First-principles data

formula	system	theory	remark	result
amorphous SiO2 surface bearing 4.1 OH groups per nm²	reaction [CH3O3S]* + HfCl4 → Cl* + [CH3O3S]HfCl3 at a full inhibitor layer of methanesulfonic acid (bound by MeSO3H + OH* → CH3SO3* + H2O; 3.4 per nm²), 10 Pa gas pressure, 1.45 nm² cell	transition-state theory on optB88-vdW//r2SCAN+rVV10	not checked against measurements; one patch of a glass that a learned potential made; the slab has a lower form; with estimated vibrations	Arrhenius activation energy at 250 °C, relative to the adsorbed state 1.30 eV; log10 of the forward rate constant from the adsorbed state (s⁻¹) at 250 °C 0.6; log10 kr (reverse reaction, kr in s⁻¹) at 250 °C 5.1; Arrhenius activation energy of the gaseous product's desorption step, 250 °C 1.35 eV; decadic logarithm of the rate constant for release of the gaseous product from the surface in s⁻¹ at 250 °C 7.4; log10 of the fraction of impinging molecules that react at 250 °C -6.3
amorphous Si3N4 with surface densities of 4.3 NH2 and 4.3 NH per nm²	reaction N-[C3H7Cl2Si]* + HfCl4 → N-HfCl3* + [C3H7Cl2Si]Cl at a full inhibitor layer of trichloro(propyl)silane (bound by Si(nPr)Cl3 + H* → SiC3H7Cl2* + HCl; 2.6 per nm²), less one molecule per cell,, 10 Pa gas pressure, 1.16 nm² cell	transition-state theory on ωB97M-V//r2SCAN+rVV10	not checked against measurements; an unconfirmed saddle; its edge-sharing tetrahedra may be unusually reactive; one patch of a glass that a learned potential made; the slab has a lower form; with estimated vibrations	Arrhenius activation energy at 250 °C, relative to the adsorbed state 1.31 eV; log10 of the forward rate constant from the adsorbed state (s⁻¹) at 250 °C 0.5; log10 kr (reverse reaction, kr in s⁻¹) at 250 °C 2.2; log10 of the fraction of impinging molecules that react at 250 °C -12.3